crystal; symmetry; system; functional; thermopower S with 1e+18 carriers/cm³ at 300 K [μV/K]; thermopower S with 1e+19 carriers/cm³ at 300 K [μV/K]; thermopower S with 1e+20 carriers/cm³ at 300 K [μV/K]
silver iodide (AgI); F-43m, No. 216; electrons as charge carriers; HSE06+SOC; -295; -122; -33